First-principles data

- rock-salt MgO supercell with 4 of its 16 Mg atoms replaced by Be, one quasi-random cell, (001) film at -1% biaxial strain, space group P1, pseudocubic axes a ≤ b, single domain at 0 K and fixed strain: LDA (remark: not checked against measurements; r2SCAN+rVV10 misses the rise in permittivity seen in real (Be,Mg)O films) secant permittivity along the film normal between ±1 MV/cm 10.8, out-of-plane ΔP at 1 MV/cm 0.87 μC/cm2, out-of-plane W_st at 1 MV/cm 0.43 J/cm³